Computed values

Tl4Zr3Te8 [P4132] by r2SCAN+rVV10 -> density 6.87 g/cm³, energy above competing phases 41 meV/atom, cohesive energy 3.90 eV/atom
tetragonal ordered Hg$_{0.5}$Zn$_{0.5}$I$_{2}$ [No. 82] by LDA -> magnetic moment 0.00 μB/atom
monoclinic sodium aurate (NaAuO$_{2}$) [No. 12], temperature: 300 by HSE06 -> lattice thermal conductivity along c at 300 K by the Boltzmann equation in HSE06 3.93 W/(m K)
Ba2Ni2Cu [R-3m], spin-orbit: if heavy by linear response in r2SCAN -> electron-phonon coupling λ in r2SCAN, with any correction for spin-orbit coupling 0.22